Simulation summary

## Ni₄La₂Ge₃Sb [P4mm]
r²SCAN results
electric field gradient Vzz at Sb: 18.2 ×10²¹ V/m²
asymmetry parameter of the electric field gradient at Sb: 0.00
absolute value of eQV_zz/h at the antimony nucleus: 239 MHz
highest nuclear quadrupole resonance frequency of antimony: 71.8 MHz

## Sn₄Al₃AgBa₂ [P4̄m2]
r²SCAN results
electric field gradient Vzz at Ba: -2.56 ×10²¹ V/m²
asymmetry parameter of the electric field gradient at Ba: 0.59
absolute value of eQV_zz/h at the barium nucleus: 14.6 MHz
highest nuclear quadrupole resonance frequency of barium: 7.74 MHz
electric field gradient Vzz at Ag: -2.61 ×10²¹ V/m²
asymmetry parameter of the electric field gradient at Ag: 0.00

## Pd₆Sr₂SiP [R3̄m]
r²SCAN results
electric field gradient Vzz at Sr: -1.91 ×10²¹ V/m²
asymmetry parameter of the electric field gradient at Sr: 0.00
absolute value of eQV_zz/h at the strontium nucleus: 14.1 MHz
highest nuclear quadrupole resonance frequency of strontium: 2.34 MHz
electric field gradient Vzz at Si: -6.12 ×10²¹ V/m²
asymmetry parameter of the electric field gradient at Si: 0.00

## Sr₂Pd₆GeBi [C2/m]
r²SCAN results
electric field gradient Vzz at Sr: 1.15 ×10²¹ V/m²
asymmetry parameter of the electric field gradient at Sr: 0.05
absolute value of eQV_zz/h at the strontium nucleus: 8.47 MHz
highest nuclear quadrupole resonance frequency of strontium: 1.41 MHz
electric field gradient Vzz at Ge: -12.3 ×10²¹ V/m²
asymmetry parameter of the electric field gradient at Ge: 0.44

## Cs2TlTiCl6 [P-1]
r2SCAN+U+rVV10 results
electric field gradient Vzz at Ti: 8.74 ×10²¹ V/m²
asymmetry parameter of the electric field gradient at Ti: 0.11
absolute value of eQV_zz/h at the titanium nucleus: 52.2 MHz
highest nuclear quadrupole resonance frequency of titanium: 11.2 MHz

## CaSc2In9 [P4/mmm]
r²SCAN results
electric field gradient Vzz at Ca: 0.77 ×10²¹ V/m²
asymmetry parameter of the electric field gradient at Ca: 0.00
absolute value of eQV_zz/h at the calcium nucleus: 0.755 MHz
highest nuclear quadrupole resonance frequency of calcium: 0.162 MHz
electric field gradient Vzz at Sc: -0.49 ×10²¹ V/m²
asymmetry parameter of the electric field gradient at Sc: 0.00

## Ce4NS3Cl3 [Cmc21]
r²SCAN results
electric field gradient Vzz at N: 1.15 ×10²¹ V/m²
asymmetry parameter of the electric field gradient at N: 0.15
absolute value of eQV_zz/h at the nitrogen nucleus: 0.569 MHz
highest nuclear quadrupole resonance frequency of nitrogen: 0.449 MHz

## Ag₂Nb₃ [I4/mmm]
r²SCAN results
electric field gradient Vzz at Ag: -2.02 ×10²¹ V/m²
asymmetry parameter of the electric field gradient at Ag: 0.00